DFT (LDA) run on wurtzite Al0.75Sc0.25N with Mg on 4.17% of the cation sites and O on 4.17% of the anion sites, stress-free, one quasi-random Al34Sc12Mg2N46O2 cell, single domain (remark: the same calculation in r2SCAN+rVV10 missed its lab check) finished: d33 = 22.2 pm/V, d31 = -8.2 pm/V, d15 = -3.1 pm/V, effective d33,f of a film clamped by its substrate, along c = 11.98 pm/V